First-principles data

Crystal; Symmetry; Theory; Result
MgHg2Te3; Imm2, No. 44; r2SCAN with spin-orbit coupling; "split-off energy of the valence edge in r2SCAN 0.759 eV; spin splitting at the valence edge in r2SCAN 0.000 meV; linear coefficient of the valence edge's spin splitting in r2SCAN 0.05 eV Å; share of Rashba's pattern in the valence edge's spins in r2SCAN 0.00 %; spin splitting at the conduction edge in r2SCAN 0.000 meV"
kesterite Cu2ZnSiTe4; -; r2SCAN with spin-orbit coupling; "split-off energy of the valence edge in r2SCAN 0.552 eV; spin splitting at the valence edge in r2SCAN 0.000 meV; linear coefficient of the valence edge's spin splitting in r2SCAN 0.10 eV Å; share of Rashba's pattern in the valence edge's spins in r2SCAN 0.00 %; share of the valence edge's spins on one axis in r2SCAN 50 %"
ZnInAsTe; R3m; r2SCAN with spin-orbit coupling; "split-off energy of the valence edge in r2SCAN 0.530 eV; spin splitting at the valence edge in r2SCAN 0.000 meV; linear coefficient of the valence edge's spin splitting in r2SCAN 0.02 eV Å; share of Rashba's pattern in the valence edge's spins in r2SCAN 0.00 %; spin splitting at the conduction edge in r2SCAN 7 meV"